Simulation summary

TASK predicts that near-interfacial V_O defect with one N atom added, a-Al2O3 on a-InGaZn4O7 (a-InGaZn4O7 side of interface 2, d = 0.2 Å) (remark: one site in one model; the glass itself may hold the carrier; the same calculation in HSE06 missed its lab check) has a (+2/0) charge transition level above the a-InGaZn4O7 VBM of 0.79 eV. TASK gives oxygen vacancy near the a-HfO2/a-InGaZn4O7 interface (2.7 Å from interface 1 in a-InGaZn4O7, coordinated by 1 Ga and 3 Zn) (remark: one site in one model; one charge is only metastable; the glass itself may hold the carrier; includes a wider rearrangement of the stack; not converged with the cell's size; a lower structure may be missing; the same calculation in HSE06 missed its lab check) a (+2/+1) charge transition level above the a-InGaZn4O7 VBM of 2.99 eV.